Formula & Case & Method & Remark & Result \\
\hline
interstitial Cl in a stack of monoclinic HfO$_2$(001) sandwiched between Ti$_3$AlC(001) electrodes & N = 7.5×10¹³ cm⁻², 1.9 Å from the electrode's outermost plane at interface 1 & LAK & one site in one model & electron transfer to the electrode from the defect (QTAIM/Bader), number of electrons -0.67; chlorine Bader charge -0.91 e \\
interstitial B in a stack of amorphous Al2O3 between TiN(001) electrodes with 5.2 more O per nm² & 2.5 Å from the electrode's outer plane at interface 1, 8.6×10¹³ per cm² & hybrid DFT (HSE06) & one site in one model & electron transfer to the electrode from the defect (QTAIM/Bader), number of electrons 1.07; boron Bader charge 2.42 e \\
Sc-for-Hf substitution in a metal-insulator-metal structure of monoclinic HfO$_2$(010) with Mo(110) contacts and 5.6 nm⁻² of excess O & in monoclinic HfO$_2$, 3.2 Å from the outermost electrode layer at interface 1, site with 7 O nearest neighbours, areal density 9.4×10¹³ cm⁻² & hybrid DFT (HSE06) & one site in one model & electron transfer to the electrode from the defect (QTAIM/Bader), number of electrons -0.38; scandium Bader charge 2.17 e \\
Al_Si substitution in amorphous HfO$_2$ and amorphous SiO$_2$ stacked between TiN(001) electrodes with 1.7 more O atoms per nm² & 2.9 Å from the electrode's outer plane at interface 2 (with the amorphous SiO2), at a site bonded to 4 O, 8.6×10¹³ per cm² & LAK & one site in one model & electron transfer to the electrode from the defect (QTAIM/Bader), number of electrons -0.39; aluminum Bader charge 2.59 e \\